Formula  Functional  Remark  Shortest adatom–Ta bond length at the global-minimum site [Å]  Vertical distance above the outermost atom of the clean surface, at the minimum-energy site [Å]  q_Bader at the most stable adsorption site [e]  Absolute value of the Hirshfeld-projected spin moment on the adatom, most stable site [μB]
isolated copper adatom on the (110) surface of tantalum subjected to 3% tensile biaxial strain  r2SCAN+rVV10  the program warned about an electronic state  2.56  1.84  -0.48  0.00